| Formula | System | Theory | Remark | Thermodynamically stable charge state for EF at the GaAs valence band maximum [e] | Stable charge state for the Fermi level at the GaAs conduction band minimum [e] |
|---|---|---|---|---|---|
| an As dangling bond (backed by two Ga and one As) with added NH2 near the interface of Al2O3 on As-terminated GaAs(001) | 1.2 Å into the GaAs from interface 2, the lower As-terminated (001) face of GaAs against Al2O3 | HISS | one site in one model; shallow levels aren't counted; a lower structure may be missing; the passivant also bonds to other atoms | 0.00 | -2 |
| V_Ga near the HfO2/(110)-oriented GaAs interface | in GaAs, 7.1 Å off interface 2, lower face (110) of GaAs against HfO2, bonded to 4 As | HISS | one site in one model; shallow levels aren't counted; the defect moves or rebonds away from this site | 3 | -3 |